Computed values

The recoil ejection of B from the surface of free-standing single-layer hexagonal BN (PKA: outermost B, 3 B-N bonds to the surface, polar angle 25° from the outward normal, random unblocked azimuth, 4.06 nm² cell, 0 K) was studied in PBEsol on r2SCAN geometries (remark: not checked against measurements), where its frozen-atom removal energy (to take neutral B far away with every atom frozen) equals 17.41 eV.
Within LC-ωPBE-D3(BJ)/SMD//B3LYP-D4, the aqueous-phase reaction CH3C(O)OOH + SiF3(SiH(SiH3)2) -> CH3COOH + SiF3(OSiH(SiH3)2) (1 mol dm⁻³ in pure water, undissociated forms, no explicit solvent) (remark: checked against only a few measurements) is found to have a Gibbs energy of reaction at 25 °C of -504.8 kJ/mol.
Within DFT-r2SCAN, an O atom (bonded to 3 In; 3.04 Å from the defect) at an O vacancy (charge +2; the missing O was bonded to 3 In and 1 Zn; nearest metals In at 2.3 Å, Zn at 2.4 Å, In at 2.7 Å, In at 2.8 Å and In at 3.0 Å) in amorphous InZnO_x (In/Zn = 2/1) (remark: not checked against measurements; a learned potential made the glass; includes a lasting rearrangement of the glass; without the cell's charged background, about 0.2 eV higher per unit of positive charge; with the core hole its sign may differ) is found to have an initial-state O 1s binding-energy shift (relative to its element's mean in the defect-free film) of 0.05 eV and an initial-state O 1s binding-energy shift (relative to the same atom without the defect) of 0.78 eV.
An ordered monolayer of the phosphonic acid C2H7O3P (R-PO(OH)2 → RPO3H* + ½ H2, R = ethyl) on bare Al(111) (4.15 molecules per nm², 2 per cell) was studied in r2SCAN+rVV10 on rev-vdW-DF2 geometries (remark: not checked against measurements), where its work function of the uncoated surface equals 4.15 eV.
In on Ru's site in amorphous Ru46W28N26 (mean over sites) was studied in DFT-r2SCAN (remark: a learned potential made the glass), where its Bader charge of In equals 0.59 e, its Bader volume of In equals 14.9 Å³, its magnetic moment of In equals 0 μB and its distance from In to its nearest atom equals 2.37 Å.
The ligand transfer Cl* + Al(CH3)3 → CH3* + AlCl(CH3)2, which hands CH3 to the added Co atom (originally bonded to 4 Cl) on CoCl2(10-14) with one added CoCl2 unit (1.49 nm² cell) was studied in HSE06-D3(BJ)//r2SCAN+rVV10 (remark: not checked against measurements), where its adsorption energy before reaction (negative if bound) equals -1.49 eV and its reaction energy (from the separated reactants to the separated products) equals 0.13 eV.
Within HSE06-D3//r2SCAN+rVV10, NH2 on Si(111) terminated by one OH group per surface Si atom (non-dissociative adsorption, θ = 0.87 nm⁻²) (remark: not checked against measurements; an idealized termination) is found to have an adsorption energy (negative if bound) of -1.84 eV.
Al(CH3CH(CH2)CH3)2(MeCp) adsorbed on Al-terminated D023-ZrAl3(110) was studied in rev-vdW-DF2, where its zero-point energy change on adsorption equals -0.02 eV, its net Bader charge on the adsorbate equals -0.71 e, its work function change on adsorption (one adsorbate per 2.45 nm²) equals -0.35 eV and its highest harmonic wavenumber of the adsorbate equals 3134 cm-1.
Within DFT-HSE06, the Sc–Si complex (Sc_{Hf}–Si_{Hf}) in ordered Hf0.5Zr0.5O2 (Pc, no. 7) (polar orthorhombic phase, Hf and Zr in alternate (001) planes, charge 0, spin 1/2, about C1 symmetry, nucleus: Zr with 7 O at 2.01 to 2.50 Å, 2.5 Å from the atom with the most spin) (remark: a lower, rearranged state exists; the isotropic part lacks core polarization) is found to have an axial ⁹¹Zr hyperfine coupling b (A∥ = a + 2b) of -0.35 MHz.
Within HISS, a substitutional Ir impurity at the In site (Ir_{In}) in c-indium oxide (In site, CN = 6 (O), d_avg = 2.18 Å, M = 3 μB (q = +3), 2 μB (q = +2)) is found to have a mass-weighted displacement ΔQ between the charge states (+3/+2) of 1.91 amu^½ Å and a largest displacement of an atom between the charge states (+3/+2) of 0.12 Å.
Within ωB97M-V/SMD//B3LYP-D4, F⁻-mediated scission, with NH4⁺ present, of the Ge-Ge σ bond in GeH(GeH3)(OH)-GeH3 in water (cluster model of germanium) (with 3 extra waters treated explicitly, 1 mol L⁻¹ preassembled etchant, direct pathway involving no adduct) (remark: this method missed its lab check; ωB97M-V's barriers for Ge and SiGe are far above those from measured etch rates) is found to have a gas-phase electronic part of the Gibbs energy barrier at 25 °C of 65.8 kJ/mol, a continuum solvation part of the Gibbs energy barrier at 25 °C of 12.2 kJ/mol, a zero-point part of the Gibbs energy barrier at 25 °C of -8.3 kJ/mol, a thermal enthalpy part of the Gibbs energy barrier at 25 °C of 0.5 kJ/mol and an entropic (-TΔS) part of the Gibbs energy barrier at 25 °C of 53.7 kJ/mol.
Within DFT-r2SCAN, an O atom (bonded to 3 Ga; 3.69 Å from the defect) at an O vacancy (charge +2; the missing O was bonded to 2 Ga; nearest metals Ga at 2.5 Å, Ga at 2.9 Å, Ga at 3.2 Å, Ga at 3.4 Å and Ga at 3.6 Å) in amorphous-phase Ga2O3 (remark: not checked against measurements; a learned potential made the glass; includes a lasting rearrangement of the glass; without the cell's charged background, about 0.2 eV higher per unit of positive charge; with the core hole its sign may differ) is found to have an initial-state O 1s binding-energy shift (relative to its element's mean in the defect-free film) of 0.46 eV and an initial-state O 1s binding-energy shift (relative to the same atom without the defect) of 0.17 eV.